{"formula": "amorphous InGaZnO4 with a low mass density of 5.53 g cm⁻³", "case": "Zn atom (bonded to 4 O; 3.98 Å from the defect) at an O vacancy holding one H (charge +1; as H on metal; the missing O was bonded to 3 Ga and 1 Zn; nearest metals Ga at 2.1 Å, Zn at 2.2 Å, Ga at 2.4 Å, Ga at 2.5 Å and Ga at 3.1 Å)", "xc": "HSE06 on r2SCAN geometries", "remark": "such values missed their lab check; a learned potential made the glass; the structure isn't a minimum in HSE06", "⁶⁷Zn quadrupole coupling constant (C_Q) [MHz]": -28.3}
{"formula": "amorphous SiO2 with 4.1 OH per nm²", "case": "reaction O-H* + Mo(cht)(CO)3 → O-Mo(CO)3(cht·H)* (Mo(cht)(CO)3 = tricarbonyl(cycloheptatriene)molybdenum) at a full inhibitor layer of acetic acid (bound by AcOH + OH* → C2H3O2* + H2O; 3.4 per nm²), less one molecule per cell,, 1.45 nm² cell, gas at 10 Pa", "xc": "transition-state theory on optB88-vdW//r2SCAN+rVV10", "remark": "not checked against measurements; one patch of a glass that a learned potential made; the product can fall back, so it assumes a further step that takes 1 s; the slab has a lower form; with estimated vibrations", "log10 of the net turnover frequency in s⁻¹ at 150 °C, neglecting competing reactions": -7.1, "log10 of the net turnover frequency in s⁻¹ at 250 °C, neglecting competing reactions": -8.4, "log10 of the net turnover frequency in s⁻¹ at 350 °C, neglecting competing reactions": -9.3}